Compound, Theory, Work of separation W_sep [J m⁻²], Minimum interfacial distance [Å], V_CPD [eV]
δ-Ni2Si(101) on hexagonal PtSn(10-10), r2SCAN+rVV10, 2.34, 2.45, 0.49